First-principles data

formula & symmetry & system & method & remark & result \\
\hline
Ba4RuO5 & Immm, no. 71 & - & DFT (r2SCAN) & - & formation energy -2.41 eV/atom \\
Zr3Ru4Bi & P4/mmm & - & r²SCAN+rVV10 & - & V/N 17.4 Å³/atom \\
BaLa4Si3 & I4/mcm, no. 140 & - & DFT (r2SCAN) & - & G 26 GPa; E-modulus 67 GPa \\
Co8Zn3Ge5 & Pm-3m, no. 221 & - & DFT (r2SCAN) & - & net magnetization 0.32 μB/atom \\
Rb2Sr3Si4Te4O24 & R-3, no. 148 & - & hybrid DFT (HSE06) & - & calculated smallest direct band-gap energy Eg,dir 5.47 eV \\
NiHf3S6 & P31m, no. 157 & H interstitial defect (H_i) & r²SCAN, against HSE06's band edges & - & position of the defect's donor level below E_CBM 0.21 eV; acceptor ionization energy 1.00 eV; depth of the defect's deepest level from the nearer band edge 0.21 eV; ΔE_form(H_i, q = +1) at the VBM 0.75 eV \\
(001) K2Ca3Co8Ge8 surface & I4/mmm, no. 139 & - & r²SCAN+rVV10 & - & γ_surf 0.16 J/m2 \\
(112) YBiO4 surface & I4_1/a, no. 88 & - & HSE06, as a correction to r²SCAN+rVV10 & about 0.3 eV less on a face of like energy & ionisation potential at the HSE06 level 7.61 eV; depth of the HSE06 conduction band edge below the vacuum level at the most stable surface 4.85 eV \\
KSr2Mg2S2F5 & I4/mmm, no. 139 & - & hybrid DFT (HSE06) & - & calculated smallest direct band-gap energy Eg,dir 4.02 eV \\
MgBeSi2N4 & I-4, no. 82 & - & DFT (r2SCAN) & - & net magnetization 0.00 μB/atom \\
(113) Zr2GaSi3 surface & Amm2, no. 38 & - & DFT (r2SCAN) & - & γ_surf 1.65 J/m2 \\
VO(AsO4) & P2_1/c, no. 14 & - & an optimally tuned hybrid (PBE-based) & - & optimally tuned short-range exact-exchange fraction 24.5 %; spread Ω of the Wannier function used in the optimal tuning 1.83 Å² \\
Pb2Ac2O7 & P21 & - & hybrid DFT (HSE06) & - & calculated smallest direct band-gap energy Eg,dir 1.71 eV; bandgap calculated with spin–orbit coupling (SOC) 1.63 eV \\
Au2Al3Si & Pn-3m, no. 224 & - & DFT (r2SCAN) & - & V/N 17.8 Å³/atom \\
ordered Cd0.5Zn0.5O & Pna2_1, no. 33 & - & the study of doping limits (r²SCAN, against HSE06's band edges) & - & p-type pinning level E_pin − E_VBM 0.19 eV; n-type Fermi-level pinning position below the conduction band edge -2.03 eV \\
RbY2AgSe4 & Cmcm, no. 63 & - & r²SCAN+rVV10 & - & mass per unit volume 5.26 g cm⁻³; E_coh per atom 4.65 eV/atom \\